Computed values

BaMgO<sub>6</sub>Pt<sub>2</sub> (Cmcm)
functional: hybrid DFT (HSE06)
calculated direct gap E<sub>g</sub>^dir: 4.08 eV

NaSn3P3 (Pmc21)
functional: DFT (r2SCAN)
calculated direct gap E<sub>g</sub>^dir: 1.64 eV